DFT results

At the transition-state theory on r2SCAN+rVV10 level, the reaction [C8H10N]* + Ru(EtCp)2 → EtCp* + [C8H10N]Ru(EtCp)* (Ru(EtCp)2 = bis(ethylcyclopentadienyl)ruthenium) at a full inhibitor layer of N,N-dimethylaniline (bound by PhNMe2 → C8H10N* + ½ H2; 2.2 per nm²), less one molecule per cell, on bare TiN(100) (1.78 nm² cell, gas at 10 Pa) (remark: not checked against measurements; from a constrained structure, not a true saddle; its electronic state is in doubt; with estimated vibrations) shows a log10 of the frequency factor for reaction of the adsorbed molecule in s⁻¹ at 250 °C of 13.5 and a log10 of the rate constant from the adsorbed state in s⁻¹ at 250 °C of -40.0.
At the CCSD(T)//PBE0-D3(BJ) level, the gas-phase reaction Ga(vinyl)Cl2 → GaHCl2 + C2H2 (remark: not checked against measurements) shows a ΔrH(298 K) of 174.3 kJ/mol.
At the PBE0-D3(BJ)//ωB97X-D3(BJ) level, the gas-phase ion-pair formation e⁻ + MoO2Cl2(OMe2) → MoO2Cl2⁻ + Me2O⁺ + e⁻ (remark: not checked against measurements) shows a thermodynamic energy threshold E_thr at 0 K of 7.40 eV.
At the ωB97X-D3(BJ) level, gaseous GeBrI2⁺ (singlet, cation of: bromodiiodogermyl radical) shows a Hirshfeld charge q(Ge) of 0.43 e, a Hirshfeld charge q(Br) of 0.11 e and a charge on each iodine atom by Hirshfeld partitioning of 0.23 e.
According to PBEsol ΔSCF on r2SCAN+rVV10 geometries, a C atom (bonded to H, N and C; one of 2 alike) of intact adsorbed pyridine on clean m-ZrO2(-111) (0.75 nm⁻² coverage) (remark: not checked against measurements) has a core-level C 1s binding-energy shift (relative to C bonded to H, N and C in gaseous pyridine) of -0.09 eV.
According to r2SCAN+rVV10, the 180° domain wall on (10-10) in wurtzite ZnSe (the zigzag inversion boundary IDB*, at +3% biaxial strain across the polar axis) (remark: this method missed its lab check) has an expansion perpendicular to the domain wall of 9 pm.
According to dielectric-dependent range-separated hybrid r2SCAN, substitutional Nb on the Se site in freestanding 2H-WSe2 monolayer has a preferred charge state when the Fermi level lies at the middle of the band gap of 0.00 e, a maximum stable charge state of 1 e and a minimum stable charge state of -1 e.
According to LAK + Landauer transport, the B-doped Σ7 (0001) twist grain boundary of hcp Ru (interstitial dopant, areal concentration 0.75×10¹⁸ m⁻²) (remark: the same calculation in r2SCAN missed its lab check on pure metals' clean boundaries; the solute changed the boundary's structure; may not be converged) has an added area-specific resistance vs. the undoped boundary of -0.020 fΩ m², an area-normalized resistance of 0.613 fΩ m², a mean electron reflectance of 50.9 % and a Landauer–Büttiker conductance per unit area of 0.8310 ×10¹⁵ S/m².
At the r2SCAN+rVV10 level, a surface Si atom (bonded to 3 Si, and to C of the adsorbate; 0.4 Å below the adsorbate-free surface's top heavy atom; one of 4 alike) beside intact adsorbed hexafluorobutadiene on clean Si(100)-p(2×2) surface with asymmetric dimers (0.85 nm⁻² coverage) shows a length of the shortest silicon–silicon bond of 2.32 Å, a longest Si–Si bond length of 2.38 Å and a d(Si–C_ads) of 2.00 Å.
According to RPBE on rescaled r2SCAN geometries, cleavage through a sheet of Sn on Cu sites in the (111) plane of Cu in Fm-3m (4.52 Sn per nm² or 1 per 4 primitive cells of the plane, neutral cell, cut between atomic planes 2.06 Å apart) (remark: not checked against measurements) has a change in work of separation per Sn solute atom vs. the undoped crystal, without surface relaxation of -0.95 eV, a rigid-block cohesive strength estimated at the separation of maximum traction in r2SCAN of 13.2 GPa and a relative change in peak traction compared with the pure crystal, estimated at the r2SCAN peak opening of -23.9 %.
According to PBEsol ΔSCF on r2SCAN geometries, a substitutional silicon impurity at the hafnium site neighboring a nitrogen interstitial defect in monoclinic HfO2 in P2_1/c, monoclinic (charge -1, on the O site with 4 Hf at 2.14 to 2.25 Å, atom: Si with 3 O at 1.65 to 1.70 Å and 1 N at 1.76 Å, part of the defect) (remark: such values missed their lab check; the frozen core may make Si's shifts 10 to 20% too large) has a Si 2p BE shift referenced to the silicon-on-hafnium defect with charge 0 of -0.78 eV.
At the HSE06 level, substitutional Mn–S vacancy complex, with Mn at the W site, in freestanding monolayer 2H-WS2 (remark: such sites, shapes and spins missed their lab check) shows a separation between the Mn atom and its closest neighbour, S, for q = +1 of 2.28 Å, a Bader partial charge on the Mn atom, cell charge +1 of 1.08 e, a separation between the Mn atom and its closest neighbour, S, for q = 0 of 2.30 Å, a Bader partial charge on the Mn atom, cell charge 0 of 1.04 e, a separation between the Mn atom and its closest neighbour, S, for q = -1 of 2.30 Å and a Bader partial charge on the Mn atom, cell charge -1 of 1.08 e.
At the r2SCAN+rVV10//rev-vdW-DF2 level, SiHCH2CHCH2 adsorbed on Ni-terminated δ-Ni2Si(100) (axes b < a < c) (remark: the same calculation in rev-vdW-DF2 missed its lab check) shows an energy of formation from CH4(g), SiH4(g) and H2(g) of 1.10 eV.
At the ωB97M-V//ωB97X-D3(BJ) level, the gas-phase reaction RuCp2 + SiF(OSiH3)3 → RuCpF + Si(OSiH3)3(cyclo[CHCHCHCHCH]) (second reactant: a molecular model of a fluoride; surface modeled: silica) (remark: not checked against measurements) shows a relative enthalpy ΔH of the singlet TS in step 1 of 2 at 298 K (separated reactants as zero) of 227.2 kJ/mol.
At the PBEsol level, wurtzite AlN with Zn on 25% of the cation sites and Ta on 12.5% of the cation sites (stress-free, one quasi-random Al30Zn12Ta6N48 cell, single domain) (remark: the same calculation in r2SCAN+rVV10 missed its lab check) shows a piezoelectric strain coefficient d33 of 10.3 pm/V, a piezoelectric strain coefficient d31 of -3.9 pm/V, a piezoelectric strain coefficient d15 of -3.4 pm/V and a film piezoelectric modulus d33,f under substrate clamping, along c of 7.02 pm/V.
According to PBEsol, Pca2_1 ZrO2:(La,Y) with 6.25% La and 6.25% Y on the cation sublattice and 3.12% charge-compensating V_O on the O sublattice (unstressed, disorder represented by a single Zr28La2Y2O62 quasirandom cell) (remark: not checked against measurements; the polar phase is strongly distorted) has a mean high-frequency relative permittivity of 5.34.
At the HSE06 level, interstitial O in InGaZnO4 in P2/m (Ga and Zn ordered in rows, charge +1, spin 1/2, about Cs symmetry) (remark: the state is in doubt) shows an integrated spin density summed over all Ga sites of 0.00 electrons, an integrated spin density summed over all In sites of 0.01 electrons, an integrated spin density summed over all O sites of 0.99 electrons and an integrated spin density summed over all Zn sites of 0.00 electrons.
At the ωB97X-D3(BJ) level, gaseous MoO2(SiCl3)Br (remark: a species has a lower, rearranged form) shows a dipole moment μ of 1.32 D.
At the PBEsol (partly with r2SCAN force constants) + T-matrix and Boltzmann transport level, a substitutional phosphorus impurity at the oxygen site in c-In2O3 (RTA at 300 K, 1×10²⁰ cm⁻³ defects in the +1 charge state, P displaced from the lattice site on relaxation, without phonon–carrier scattering) (remark: the same calculation in r2SCAN missed its lab check on dopants that give free carriers; the defect's scattering is probably a little low) shows a vibrational frequency below which modes carry 50% of the phonon heat flux of 1.2 THz and a MFP at the 50% point of the phonon thermal conductivity accumulation function of 170 nm.
According to r2SCAN + Landauer transport, the metal-to-metal interface of bcc W(110) with an interfacial H dose of 12.3 × 10¹⁴ at/cm² (written bottom/top, parallel close-packed rows) (remark: this method missed its lab check on sharp joins of pure metals; an idealized interface; a lower structure may exist) has an area-normalized resistance of 0.471 fΩ m², a mean electron reflectance of 27.4 % and a Landauer–Büttiker conductance per unit area of 0.5822 ×10¹⁵ S/m².
At the r2SCAN+rVV10 level, the etch step (*O)SnF3 + HF(g) + H2O(g) → *OH + H2O(g) + SnF4(g) (HF breaking the last Sn-O back bond, with H2O as the proton's relay; once the site has reacted with 2 HF; Sn in place of the reacting Si atom; the site also has a dative bond to *OH) on α-cristobalite SiO2(101) with 4.9 single silanols per nm² (1.63 nm² cell) (remark: this method missed its lab check on barriers; a barrierless path may exist; a higher saddle may lie on the way; other bonds change too; the saddle covers only a later part of the step; the saddle covers only part of the step) shows an energy barrier for the back reaction from the adsorbed product complex of 0.54 eV.
According to B2GP-PLYP-D3(BJ)//ωB97X-D3(BJ), dissociative electron attachment to gas-phase Fe(NO) giving Fe⁻ + NO (remark: not checked against measurements; a ground state's spin is unsure) has a thermodynamic energy threshold E_thr at 0 K of 0.56 eV.
At the r2SCAN with semicore states level, an O atom (bonded to 1 In, 1 Ga and 1 Zn at 1.81 to 2.08 Å) in In-Ga-Zn oxide (amorphous, 1:3:2 metal atomic ratio) (defect-free quenched configuration #7) (remark: such values missed their lab check; a learned potential made the glass) shows an electric quadrupole coupling constant C_Q of the O-17 nucleus of 4.29 MHz.
At the HSE06 on r2SCAN+rVV10 geometries level, wurtzite-type GaN with lanthanum substituted on 8.33% of the cation sites ((0001) film, +2% biaxial strain, one Ga44La4N48 SQS, lowest-barrier unconstrained switching path found, 48 f.u.) (remark: not checked against measurements) shows a polarisation switching barrier of 75.9 meV per formula unit.
According to r2SCAN+rVV10, tetragonal ZrO2:Lu,Ta (P42/nmc, 3.12% Lu and 3.12% Ta relative to all cations) (unstressed, disorder represented by a single Zr30LuTaO64 quasirandom cell) has a mean Bader net atomic charge on lutetium of 2.23 e, a mean Bader net atomic charge on zirconium of 2.70 e, a mean Bader net atomic charge on tantalum of 3.00 e and a mean Bader net atomic charge on oxygen of -1.35 e.
According to HSE06 + Boltzmann transport with a constant mean free path, Na5Sn2 in R-3m (r2SCAN structure) (remark: the same calculation in r2SCAN missed its lab check) has a 295 K Hall concentration (unsigned, from the mean Hall coefficient) of 0.854 ×10²² cm⁻³ and a Hall mobility per nanometre of carrier mean free path (T = 295 K) of 2.05 cm2/V·s.
At the rev-vdW-DF2 level, substitutional Mo at the Ru site 4.3 Å below the Al-terminated RuAl(100) surface (remark: this method missed its lab check on pure metals) shows a reaction energy ΔE for host + Mo(s) → Mo-substituted host + Ru(s) of 1.07 eV.
At the PBEsol level, tetragonal (P42/nmc) Hf0.5Zr0.5O2 with Ba on 3.12% of the cation sites and compensating vacancies on 1.56% of the O sites (clamped to the polar phase's (001) plane at 0% biaxial strain, in its own lowest orientation, one quasi-random Zr16Hf15BaO63 cell) (remark: not checked against measurements; the tetragonal cell is distorted, and is tetragonal only on average) shows a calculated energy gap (counting any defect levels) of 3.94 eV.
According to HSE06, an arsenic-on-gallium antisite in zinc blende GaAs (overall spin moment 1 μB when the defect charge is +1, 0 μB when it is 0) (remark: this level is far from its measurements; such energies were too low in their lab check) has a vertical luminescence energy for conduction-band electron capture, initial defect charge +1 of 0.38 eV, a vertical photoionization energy for electron emission from charge state 0 of 0.62 eV, an Eem for hole capture at q = 0 (vertical, if radiative) of 0.72 eV and a vertical photoionisation energy for hole release from charge state +1 of 0.96 eV.
According to r2SCAN-D4/SMD//B3LYP-D4, the aqueous cleavage of the Si-O bond of Si(OH)2(O⁻)-OSiH3 (a cluster model of SiO2 in an alkali) by water (helped by H3PO4) (microsolvated by 3 extra waters, 1 mol/L etchant, associative route) (remark: this method missed its lab check; in ωB97M-V/SMD it lies below a neighboring minimum, so is no barrier from that side) has a ΔG of TS2 vs. separated reactants (H transfer, 25 °C) of -19.5 kJ/mol and a free energy of the third activated complex (H transfer) relative to the sum of the individual reactant free energies at 25 °C of -14.7 kJ/mol.
According to HSE06, extra H atom at an interstitial site near the amorphous ZrO2/amorphous SiO2 interface (0.8 Å from interface 1 in a-SiO2, bonded to 1 O for q = +1 and to 1 Zr for q = -1, EF at the VBM of a-ZrO2, relative to H2 molecules) (remark: one site in one model; includes a wider rearrangement of the stack; not converged with the cell's size; not checked against measurements) has a formation energy (q = -1) of 4.19 eV.
At the rev-vdW-DF2 level, surface-bound SiCl3CH3 on PtSi (011) in the b < a < c axis setting, Si-terminated shows an internal C-H bond length of the adsorbate of 1.10 Å, an internal C-Si bond length of the adsorbate of 1.85 Å and a max. Si-Cl bond length (adsorbate) of 2.06 Å.